Simulation summary

Compound  Space group  Case  Functional  Remark  Volume occupied by a single inserted Cd atom [Å^3]
orthorhombic Hg2CdTe2S  Cmc21  interstitial cadmium  r2SCAN+rVV10  with one Hg atom pushed out of its site  20.1
tetragonal ZnIn2GeN4  I-42m  interstitial cadmium atom  r2SCAN meta-GGA  with one Zn atom pushed out of its site  32.3